Computed values

DFT (LDA) predicts that V6CN5 [P2/m] has a density of states within about 0.4 eV of the Fermi level of 0.785 states/eV per atom.
DFT-PBE gives orthorhombic ZrNbN₂ [#59] a density of states within about 0.4 eV of the Fermi level of 0.352 states/eV per atom.
LAK predicts that orthorhombic La₄Mn₃FeSi₄ [#25] (+3% biaxial strain in the (001) plane, other dimensions held) has a density of states within about 0.4 eV of the Fermi level of 0.782 states/eV per atom, a spin polarisation near the Fermi level of -33.79 % and a largest spin moment on one atom of 3.360 μB.
PBE+D3(BJ) gives Te [Pm-3m] (started as Pm-3m) a density of states within about 0.4 eV of the Fermi level of 0.567 states/eV per atom.